First-principles data

## near-interface O vacancy in a-Al<sub>2</sub>O<sub>3</sub>/β-Ga<sub>2</sub>O<sub>3</sub>(-201), 3.1 Å into the amorphous Al2O3 from interface 1, at a site bonded to 3 Al
HISS results
remark: one site in one model; shallow levels aren't counted; a lower structure may be missing
stable charge across the gap of β-Ga2O3: 2 e